With PBEsol, we obtain for ordered Al0.5Sc0.5N (C2/m, No. 12) (+3% biaxial strain in (100), no Poisson relaxation) an E_strain of 29.80 meV/atom and an average in-plane stress (tensile positive) of 15.11 GPa.